Simulation summary

Ge2S5Sb2 in P-3m1
functional: PW91
computed band gap E_g: 0.4 eV